Within r²SCAN on r²SCAN+rVV10 geometries, a surface N atom (bonded to 2 Si, and to C of the adsorbate; 0.2 Å below the adsorbate-free surface's top heavy atom) beside reacted hexafluorobutadiene (split into C2F3 (on N and Si), C2F2 (on N and Si) and F (on Si)) on clean (0001) surface of β-Si3N4 (coverage 0.67 per nm²) (remark: the surface is metastable, as it has a lower form; other products may be lower) is found to have a Bader effective charge of nitrogen in the ground state of -1.80 e.